Calculated properties

| Formula | Space group | System | experiment | Functional | Result |
|---|---|---|---|---|---|
| V₂TcOs | #225 | - | - | r²SCAN | density ρ 11.93 g/cm³; energy relative to competing phases -15 meV atom⁻¹; atomisation energy per atom 6.35 eV atom⁻¹; density of states at the Fermi level 0.76 per eV per atom |
| Ag₂SiP₂ | #122 | - | - | r²SCAN | density ρ 5.53 g/cm³; energy relative to competing phases -15 meV atom⁻¹; atomisation energy per atom 3.55 eV atom⁻¹ |
| HfZr₂Ge₂ | #127 | - | - | r2SCAN+rVV10 | density ρ 8.81 g/cm³; energy relative to competing phases -6 meV atom⁻¹; atomisation energy per atom 6.24 eV atom⁻¹; density of states at the Fermi level 0.72 per eV per atom |
| BaPtAuSn₂ | #129 | - | - | r²SCAN | density ρ 10.13 g/cm³; energy relative to competing phases -21 meV atom⁻¹; atomisation energy per atom 4.31 eV atom⁻¹; density of states at the Fermi level 0.46 per eV per atom |
| ZrTi₂O | #65 | - | - | r2SCAN+rVV10 | density ρ 5.73 g/cm³; energy relative to competing phases -30 meV atom⁻¹; atomisation energy per atom 6.24 eV atom⁻¹; density of states at the Fermi level 0.56 per eV per atom |
| CsY₂CuS₄ | #63 | - | - | r²SCAN | density ρ 4.29 g/cm³; energy relative to competing phases -7 meV atom⁻¹; atomisation energy per atom 4.98 eV atom⁻¹ |
| Cu₂HgSiTe₃S | #8 | - | - | r²SCAN | density ρ 6.24 g/cm³; energy relative to competing phases 51 meV atom⁻¹; atomisation energy per atom 3.04 eV atom⁻¹ |
| Sr2Bi2Te5 | P-3m1 | - | - | r2SCAN+rVV10 | density ρ 6.32 g/cm³; energy relative to competing phases 36 meV atom⁻¹; atomisation energy per atom 3.41 eV atom⁻¹ |
| Y₃Au₄Al₇ | #71 | - | - | r²SCAN | density ρ 7.66 g/cm³; energy relative to competing phases 54 meV atom⁻¹; atomisation energy per atom 4.35 eV atom⁻¹; density of states at the Fermi level 0.31 per eV per atom |
| NiGeSb | P21/c | - | - | r2SCAN+rVV10 | density ρ 7.88 g/cm³; energy relative to competing phases 43 meV atom⁻¹; atomisation energy per atom 4.08 eV atom⁻¹; density of states at the Fermi level 0.17 per eV per atom |
| Hf₃Ag₄Ga₄ | #71 | - | - | r²SCAN | density ρ 10.57 g/cm³; energy relative to competing phases 186 meV atom⁻¹; atomisation energy per atom 4.01 eV atom⁻¹; density of states at the Fermi level 0.31 per eV per atom |
| linnaeite (Co₃S₄) | - | - | density 4.86 g/cm³ (linneite, cubic) | r²SCAN | density ρ 4.80 g/cm³; energy relative to competing phases -43 meV atom⁻¹; atomisation energy per atom 4.23 eV atom⁻¹ |
| CaTi₃O₇ | #62 | - | - | r2SCAN+U | density ρ 3.37 g/cm³; energy relative to competing phases 100 meV atom⁻¹ |
| Hf₃TaAl₂C₂ | #156 | - | - | LDA | density ρ 10.79 g/cm³; energy relative to competing phases 16 meV atom⁻¹; density of states at the Fermi level 0.32 per eV per atom |
| Cd₇Si₈As₅P₁₂ | #1 | no spin | - | r2SCANh | density ρ 4.20 g/cm³ |
| D019 Ti₃In | - | - | - | r²SCAN | density ρ 5.96 g/cm³; energy relative to competing phases 21 meV atom⁻¹; atomisation energy per atom 4.28 eV atom⁻¹; density of states at the Fermi level 0.68 per eV per atom |